DFT results

Cu₄O in No. 10 was studied in r²SCAN, where its ΔH_f equals -0.27 eV atom⁻¹.

Within r2SCAN+rVV10, HfY₂S₅ in No. 62 is found to have a ΔH_f of -2.21 eV atom⁻¹.

Within r2SCAN+rVV10, V₄SiAs₄ in No. 11 is found to have a ΔH_f of -0.54 eV atom⁻¹.

Sb2SiS6 in C2 was studied in r2SCAN+rVV10, where its ΔH_f equals -0.41 eV atom⁻¹.

Within r²SCAN, Nb₂SrO₅ in No. 123 is found to have a ΔH_f of -2.98 eV atom⁻¹.

Within r²SCAN, Ga₃CrV₅N₃ in No. 12 is found to have a ΔH_f of -0.80 eV atom⁻¹.

FePdPtCr2Te4 in P3m1 was studied in r²SCAN, where its ΔH_f equals -0.21 eV atom⁻¹.

NiPd3Si4 in P21/m was studied in r²SCAN, where its ΔH_f equals -0.48 eV atom⁻¹.

Ir₂MnB in No. 160 was studied in r²SCAN, where its ΔH_f equals -0.34 eV atom⁻¹.

NiFeAl2S5 in P2221 was studied in r2SCAN+rVV10, where its ΔH_f equals -0.90 eV atom⁻¹.

Within r²SCAN, ZnFeMg₂Ge₂ in No. 129 is found to have a ΔH_f of -0.14 eV atom⁻¹.

Within r²SCAN, Sc3MgSi in Cmce is found to have a ΔH_f of -0.34 eV atom⁻¹.

Sn₃SiO₅ in No. 5 was studied in r2SCAN+rVV10, where its ΔH_f equals -1.95 eV atom⁻¹.

Within r²SCAN, Mg2MoO5 in P-1 is found to have a ΔH_f of -2.55 eV atom⁻¹.

Within r2SCAN+rVV10, Ni3TiTe5 in P21/m is found to have a ΔH_f of -0.41 eV atom⁻¹.

Within r²SCAN, Ba2LuO5 in P2/c is found to have a ΔH_f of -2.66 eV atom⁻¹.

Within r²SCAN, CrGe4 in P-3m1 is found to have a ΔH_f of 0.04 eV atom⁻¹.

Within r²SCAN, Al₃GaO₆ in No. 146 is found to have a ΔH_f of -2.99 eV atom⁻¹.

VPdAu in Pmmn was studied in r²SCAN, where its ΔH_f equals -0.24 eV atom⁻¹.

Within r²SCAN, Ni₇S₁₆ in No. 148 is found to have a ΔH_f of -0.38 eV atom⁻¹.

Within r²SCAN, Ga₃CuO₆ in No. 14 is found to have a ΔH_f of -1.68 eV atom⁻¹.

Within r²SCAN, NbCo₂Si in No. 36 is found to have a ΔH_f of -0.38 eV atom⁻¹.

Within r2SCAN+rVV10, Sc₃Se₃S in No. 38 is found to have a ΔH_f of -2.04 eV atom⁻¹.

Within r2SCAN+rVV10, TaRuNiTe₂ in No. 11 is found to have a ΔH_f of -0.34 eV atom⁻¹.